| compound | symmetry | case | theory | remark | result |
|---|---|---|---|---|---|
| free-standing (001) slab of polar orthorhombic (Pca21) HfO2 with 6 cation layers | - | polar axis along c, uptake of 3 H2O per face per 26 Å² cell, face polarity as cut | PBEsol on r2SCAN+rVV10 geometries | not checked against measurements; the film left that phase as it relaxed, and what it became depends on the search; some molecules are loosely bound and turn easily; sensitive to the arrangement of H | vacuum level offset ΔE_vac (positive polar face minus negative polar face) -1.27 eV |
| RuAl | Pm-3m | Mo on Ru's site at the top of the slip by [001] on (110) | r2SCAN meta-GGA | not checked against measurements; this method probably overstates the magnetism; the straight path's top, though a path that relaxes sideways is lower | E_seg at the site nearest the fault plane, negative for binding -0.214 eV |
| C | Fd-3m | vacancy of C, net spin 1 μB at charge +1 and 0 μB at charge 0 | r2SCAN + one-dimensional multiphonon theory with HSE06 coupling | the spin is unsure; may be a broken-symmetry spin state; other routes probably dominate; such values missed their lab check badly, and real capture can be far faster | σp(T = 300 K) for direct multiphonon capture of a hole at a defect of charge 0 1.8e-16 cm² |
| Y_Al at the 180° (21-30) domain wall in wurtzite AlN | - | +4% biaxial basal-plane strain, IDB* whose step shifts kinks spaced 2½ cells apart, defect in charge state 0, 83 Å² of boundary per defect | r2SCAN on r2SCAN+rVV10 geometries | not checked against measurements | defect binding energy at the domain wall, where positive values favour binding 0.179 eV; magnitude of ΔE between the domains on either side of the wall 0.000 eV |
| the reaction SiClN(CH3)2* → SiN(CH3)2* + Cl* on Si-terminated Mo3Si(110) | - | - | r2SCAN+rVV10//rev-vdW-DF2 | the same calculation in rev-vdW-DF2 missed its lab check | reaction barrier measured from the adsorbed reactant 0.70 eV |
| isolated Rh atom on a suspended pristine 1H-MoSe2 monolayer | - | where the adatom comes to rest | r2SCAN+rVV10 | this method missed its lab check | atom-to-midplane distance of the sheet 2.80 Å |
| Mo (molybdenum) | Im-3m | freestanding 3-nm-thick (111)-oriented thin film, 33-layer slab | PBEsol + non-self-consistent spin-orbit coupling on rescaled r2SCAN geometries | - | N(EF) 0.691 states/(eV atom) |
| clean Pt(111) | - | one impact of a neutral 14.3 eV Xe atom, snapshot at maximum force on the projectile, 45° off normal, 0 K slab, initial line of flight 0.88 and 1.29 Å from two outermost-layer Pt atoms | r2SCAN molecular dynamics | one trajectory, not a mean | force experienced by the projectile 27.0 eV/Å; nearest-neighbour projectile–Pt separation dNN 1.96 Å; height of the topmost host atom minus that of the projectile -1.68 Å; kinetic energy carried by the projectile 4.85 eV |
| α-cristobalite SiO2(101) with 4.9 single silanols per nm² | - | reaction O-Hf(NEtMe)(OH)2* + H2O → O-Hf(OH)3* + HNEtMe (co-reactant's ligand exchange; following O-H* + Hf(NEtMe)4 → O-Hf(NEtMe)3* + HNEtMe and then O-Hf(NEtMe)3* + H2O → O-Hf(NEtMe)2(OH)* + HNEtMe and then O-Hf(NEtMe)2(OH)* + H2O → O-Hf(NEtMe)(OH)2* + HNEtMe; the grafted Hf is bonded to one O and one OH of the surface), 1.63 nm² cell | transition-state theory on rev-vdW-DF2//r2SCAN+rVV10 | r2SCAN+rVV10 missed its lab check on barriers | base-10 logarithm of the rate constant (s⁻¹) at 100 °C, with the adsorbed state as the initial state 11.6; base-10 logarithm of the rate constant (s⁻¹) at 200 °C, with the adsorbed state as the initial state 11.7; base-10 logarithm of the rate constant (s⁻¹) at 300 °C, with the adsorbed state as the initial state 11.8; base-10 logarithm of the rate constant (s⁻¹) at 400 °C, with the adsorbed state as the initial state 11.8 |
| [Ru(NO3)(OH)(H2O)4]⁺(aq) | - | octahedral, doublet, ligand bound by 1 O; ligand, in any protonation state: nitrate | ωB97M-V/SMD//B3LYP-D4 with no outer waters | a structure keeps a stray imaginary mode | intrinsic atomic orbital (IAO) charge of the Ru atom 1.35 e; intrinsic atomic orbital (IAO) charge of the NO3 ligand -0.72 e; mean IAO charge of the aqua ligands 0.21 e; partial charge on the hydroxide ligand from intrinsic atomic orbital analysis -0.46 e; maximum hydrogen IAO charge 0.450 e; spin population ρs(Ru) 0.84 |
| the aqueous cleavage of the Si-N bond of Si(NH2)3-NHSiF3 (a cluster model of silicon nitride) by HF with H3O⁺ | - | 3 further explicit waters, etchant at 1 mol/L, its parts already together, an alternative to the lowest path found, associative path | PBE0-D3(BJ)/SMD//B3LYP-D4 | this method missed its lab check; ωB97M-V's Si-N barriers are far below those from measured etch rates | free energy of activation ΔG_act (25 °C, max. rise from reactants or any prior minimum) 86.0 kJ mol⁻¹ |
| amorphous In-Ga-Zn-O (In:Ga:Zn = 1:1:2) | - | O atom (of a hydroxyl; neighbours Ga at 1.88 Å (which has 4 O), Zn at 2.04 Å (4 O); H at 0.981 Å; 0.98 Å from the defect) at interstitial H (charge +1; as a hydroxyl; nearest metals Ga at 2.3 Å, Zn at 2.4 Å, Ga at 2.7 Å, Zn at 2.9 Å and Ga at 3.6 Å) | LAK on r2SCAN geometries | such values missed their lab check; a learned potential made the glass | NQCC C_Q for ¹⁷O 7.16 MHz; EFG asymmetry parameter η 0.67 |
| amorphous InGaZnO4 cooled from the melt at 270 K/ps | - | In atom (bonded to 5 O; 3.94 Å from the defect) at an O vacancy holding two H (charge 0; as two H on metals; the missing O was bonded to 2 In and 2 Zn; nearest metals Zn at 1.8 Å, Zn at 2.0 Å, In at 2.2 Å, Ga at 3.4 Å and Ga at 3.5 Å) | r2SCAN meta-GGA | such values missed their lab check, which had only other elements; a learned potential made the glass; includes a lasting rearrangement of the glass | C_Q (e²qQ/h) of ¹¹⁵In 336 MHz; EFG asymmetry parameter η 0.35 |
| product complex of the vapor-phase ligand redistribution MoOCl3 + AlH(CH3)2 → MoH(O)Cl2 + Al(CH3)2Cl | - | doublet state | PBE0-D3(BJ)//ωB97X-D3(BJ) | not checked against measurements | H_rel (298 K, separated reactants as zero) -193.5 kJ mol⁻¹ |
| free pair of neutral nitrogen and calcium atoms | - | lowest-lying electronic state obtained | scalar-relativistic r2SCAN | the basis may hold a barely bound electron too tightly | energy of the second-lowest electron configuration found relative to the lowest at r = 0.5 Å 0.31 eV |
| amorphous In-Ga-Zn-O (In:Ga:Zn = 4:1:1) | - | Ga atom (neighbours O at 1.89, 1.93, 1.94 and 2.05 Å; H at 1.63 Å; nearest metal Zn at 3.18 Å; 1.63 Å from the defect) at an O vacancy holding one H (charge -1; as H on metal; the missing O was bonded to 2 In and 2 Ga; nearest metals Ga at 1.8 Å, Ga at 2.2 Å, In at 2.3 Å, In at 2.3 Å and Ga at 3.4 Å) | r2SCAN meta-GGA | not checked against measurements; a learned potential made the glass; the structure isn't a minimum in HSE06; it may ionize in a larger cell; metals trap two of the electrons, and in HSE06 such forms are almost never as stable as charge +1; without the cell's charged background, about 0.2 eV higher per unit of positive charge; with the core hole its sign may differ | initial-state Ga 1s core-level binding energy shift relative to the Ga average in the defect-free film 0.16 eV; Ga 1s BE shift (initial state only, same atom, defective minus pristine) 0.18 eV |
| gas-phase reaction Hf(NHMe)4 → HfH(NHMe)3 + HN=CH2 | - | - | ωB97M(2)//PBE0-D3(BJ) | not checked against measurements; the saddle lies below the separated products | one-step activation enthalpy at 298 K 168.6 kJ mol⁻¹ |
| the gas-phase ion-pair formation e⁻ + BMe(NMe3) → B(NMe3)⁺ + CH3⁻ + e⁻ | - | - | CCSD(T)//ωB97X-D3(BJ) | not checked against measurements | thermochemical onset at 0 K 8.59 eV |
| the gas-phase reaction As(NMe2)3 → As(NMe2)2 + NMe2 | - | - | CCSD(T)//PBE0-D3(BJ) | not checked against measurements | bond dissociation energy at 298 K (as an enthalpy) 246.2 kJ mol⁻¹ |
| HfCp2Cl2 adsorbed on bare monoclinic WO3(001) | - | coverage 0.92 per nm², reacted: split into HfC10H10Cl (on O and W) and Cl (on W), 1 Hf-Cl bond opened | ωB97M-V//r2SCAN+rVV10 | not checked against measurements; other products may be lower | ΔE_ads, reactive, from the gas phase (exothermic < 0) -1.61 eV |
| Mg-Hf co-doped h-BN-like GaN (8.33% Mg, 8.33% Hf of cation sites), constrained to be planar | - | fully relaxed Ga40Mg4Hf4N48 supercell, one special quasi-random structure | HSE06 on r2SCAN+rVV10 geometries | not checked against measurements | VBM relative to wurtzite, aligned at the anions 0.54 eV; conduction band minimum relative to that of the wurtzite phase, anion-aligned -0.01 eV |
| fluorinated bixbyite In2O3(111), with 3.4 F per nm² | - | ligand transfer F* + SiCl4 → Cl* + SiFCl3, which hands Cl to a top In atom (originally bonded to 3 O and 3 F), 1.78 nm² cell | rev-vdW-DF2//r2SCAN+rVV10 | r2SCAN+rVV10 missed its lab check on barriers | activation energy Ea, referenced to the adsorbed state 0.84 eV; saddle-point energy relative to the separated reactants 0.47 eV; reverse barrier from the adsorbed products 1.71 eV; overall barrier including desorption (largest rise from any state to a later one) 0.84 eV |
| aqueous [Si(C6H5O2)(OH)3] | - | tetrahedral, singlet, ligand bound by 1 phenolic O, protonated at phenolic O; ligand, in any protonation state: catecholate | B3LYP-D4/C-PCM with no outer waters | - | bond length from Si to the ligand's phenolic O 1.644 Å; smallest Si–O bond length to a hydroxido ligand 1.628 Å; longest Si–OH bond length 1.636 Å |
| SiH3 adsorbate on a clean TiSi2(001) substrate (C54 phase) | - | molecular adsorption, coverage 0.64 nm⁻² | RPBE | not checked against measurements; the thin slab distorts; the surface is metastable, as it has a lower form | adsorption energy, defined as E(adsorbate/surface) − E(surface) − E(free adsorbate) -2.25 eV |
| gas-phase dissociative electron attachment e⁻ + Mo(NtBu)Br → Mo(NtBu)⁻ + Br | - | - | PBE0-D3(BJ)//ωB97X-D3(BJ) | not checked against measurements | thermochemical onset at 0 K 3.81 eV |
| surface reaction AlH(CH3)2F_ads → AlH(CH3)2_ads + F_ads on RhAl(110), Al/Rh termination | - | - | optB88-vdW//rev-vdW-DF2 | this method puts whole depositions too far uphill; a pose with a barely broken bond is lower; a bond is so stretched that an adsorbate may be little more than its pieces | energy of reaction with all species adsorbed separately 0.49 eV |
| gas-phase dissociative ionization e⁻ + TiCl3(OSiMe3) → TiCl2(OSiMe3)⁺ (rearranged) + Cl + 2 e⁻ | - | - | PBE0-D3(BJ)//ωB97X-D3(BJ) | not checked against measurements | thermochemical onset at 0 K 11.46 eV |
| reaction of aqueous HCl with Ga(OH)2(H2O)-OIn(OH)2(H2O) (a model cluster for oxides of In, Ga, Zn or Sn, including IGZO and ITO) that breaks the Ga-O bond | - | 1 M pre-complexed etchant, +3 explicit H2O, new metal-ligand bond forms first | LC-ωPBE-D3(BJ)/SMD//B3LYP-D4 | this method missed its lab check; in ωB97M-V/SMD it lies below a neighboring minimum, so is no barrier from that side; includes the metal's uptake of water; the metal may hold too few waters; forms with a further bridge, which can be much lower, were left out | G(TS2) − G(separated reactants) for the Ga–O bond-breaking step at 25 °C -56.5 kJ mol⁻¹ |
| the reaction Co(acac)* → Co(CH3C(O)CHC(CH2)O)* + H* on Co(0001) | - | acac: acetylacetonate | optB88-vdW//rev-vdW-DF2 | this method puts whole depositions too far uphill | energy of reaction with all species adsorbed separately -0.26 eV |
| a vacancy of Ta in amorphous Cu50Ta50 | - | mean over sites | PBEsol on r2SCAN geometries | not checked against measurements; a learned potential made the glass; only 2 sites gave a value; sites were chosen for an easy hop of the host's atom | ΔEf relative to bulk tantalum 2.30 eV |
| AlSb | F-43m | As on Sb's site | r2SCAN+rVV10 with HSE06 band edges | - | only stable charge state 0.00 e |
| amorphous Si3N4, surface groups: 4.3 NH2/nm² + 4.3 NH/nm² | - | reaction Mo(CO)6 → MoC6O6(NH2)* (in which the surface's Si-N bond parts, with what it took from the surface in brackets) at a full inhibitor layer of acetic acid (bound by AcOH + NH2* → C2H3O2* + NH3; 4.3 per nm²), less one molecule per cell,, cell footprint 1.16 nm², gas pressure set to 10 Pa | transition-state theory on HSE06-D3(BJ)//r2SCAN+rVV10 | not checked against measurements; its edge-sharing tetrahedra may be unusually reactive; one patch of a glass that a learned potential made; the slab has a lower form; with estimated vibrations | log10 of the first-order rate constant for reaction of the adsorbed species, in s⁻¹, at 250 °C -2.5 |